Calculations on the gas-phase protolysis Ni(CH2CHCH2)Cp + PH3 → Ni(PH2)Cp + CH3CHCH2 with ωB97X-D3(BJ) yield a S(TS) − S(separated reactants) at 298 K and 1 bar on the triplet path of -123.9 J/(mol K) and a ΔZPVE from separated reactants to the transition state on the triplet PES of -6.7 kJ/mol. Calculations on the gas-phase protolysis Pt(CH3)2(cod) + HN(CH3)2 → Pt(N(CH3)2)(CH3)(cod) + CH4 (cod: 1,5-cyclooctadiene) with ωB97X-D3(BJ) yield a Δ‡S at 298 K and 1 bar (singlet PES, referenced to separated reactants) of -192.2 J/(mol K) and a ZPE correction to the singlet barrier height measured from the isolated reactants of -7.2 kJ/mol. With ωB97X-D3(BJ), we obtain for the vapor-phase conversion of NbI5 and SiH2Cl2 into NbHI4 and SiHCl2I by exchange of ligands a Δ‡S at 298 K and 1 bar (singlet PES, referenced to separated reactants) of -187.7 J/(mol K) and a ZPE correction to the singlet barrier height measured from the isolated reactants of 2.6 kJ/mol. Calculations on the gas-phase oxidative addition Pt(CH3)2(cod) + CH3CH2I → Pt(C2H5)(CH3)2(cod)I (cod: 1,5-cyclooctadiene) with ωB97X-D3(BJ) yield a Δ‡S at 298 K and 1 bar (singlet PES, referenced to separated reactants) of -172.6 J/(mol K) and a ZPE correction to the singlet barrier height measured from the isolated reactants of 0.8 kJ/mol. Calculations on the gas-phase conversion of TaI5 to Ta(SiCl3)I4 via silylation by Si2Cl6 with release of SiCl3I with ωB97X-D3(BJ) yield a Δ‡S at 298 K and 1 bar (singlet PES, referenced to separated reactants) of -203.0 J/(mol K) and a ZPE correction to the singlet barrier height measured from the isolated reactants of 0.5 kJ/mol. With ωB97X-D3(BJ), we obtain for the gas-phase conversion of GeCl4 to GeCl3SiCl3 via silylation by Si2Cl6 with release of SiCl4 a Δ‡S at 298 K and 1 bar (singlet PES, referenced to separated reactants) of -177.4 J/(mol K) and a ZPE correction to the singlet barrier height measured from the isolated reactants of 1.0 kJ/mol. Calculations on RhH(CO)3 + HF → RhH2F(CO)3 (gas phase, oxidative addition) with ωB97X-D3(BJ) yield a Δ‡S at 298 K and 1 bar (singlet PES, referenced to separated reactants) of -135.1 J/(mol K) and a ZPE correction to the singlet barrier height measured from the isolated reactants of -1.2 kJ/mol. Calculations on the gas-phase oxidative addition RhCp + HF → RhHCpF with ωB97X-D3(BJ) yield a S(TS) − S(separated reactants) at 298 K and 1 bar on the triplet path of -107.0 J/(mol K) and a ΔZPVE from separated reactants to the transition state on the triplet PES of -5.3 kJ/mol. Calculations on the gas-phase reaction of Zr(N(CH3)2)4 with CH3OH to form Zr(N(CH3)2)3(CH3O) and HN(CH3)2 with ωB97X-D3(BJ) yield a Δ‡S at 298 K and 1 bar (singlet PES, referenced to separated reactants) of -177.7 J/(mol K) and a ZPE correction to the singlet barrier height measured from the isolated reactants of 0.6 kJ/mol. Calculations on the gas-phase oxidative addition Ru(CH3)Cp(CO) + CH3CH2I → Ru(C2H5)(CH3)CpI(CO) with ωB97X-D3(BJ) yield a Δ‡S at 298 K and 1 bar (singlet PES, referenced to separated reactants) of -197.7 J/(mol K) and a ZPE correction to the singlet barrier height measured from the isolated reactants of 6.0 kJ/mol. With ωB97X-D3(BJ), we obtain for the gas-phase ligand exchange WH2Cp2 + AlI3 → WHCp2I + AlHI2 a Δ‡S at 298 K and 1 bar (singlet PES, referenced to separated reactants) of -188.0 J/(mol K) and a ZPE correction to the singlet barrier height measured from the isolated reactants of 1.1 kJ/mol. Calculations on the gas-phase reaction Rh(Me-amd)(CO)2 + NH2 → Rh(CH3NC(CH2)NCH3)(CO)2 + NH3 (Me-amd: N,N'-dimethylacetamidinate) with ωB97X-D3(BJ) yield a Δ‡S at 298 K and 1 bar (doublet PES, referenced to separated reactants) of -146.6 J/(mol K) and a change in zero-point energy on going from the free reactants to the doublet transition state of -1.1 kJ/mol. With ωB97X-D3(BJ), we obtain for the gas-phase reaction SiBr3Cl + HCl → SiBr2Cl2 + HBr a Δ‡S at 298 K and 1 bar (singlet PES, referenced to separated reactants) of -142.5 J/(mol K) and a ZPE correction to the singlet barrier height measured from the isolated reactants of -1.2 kJ/mol.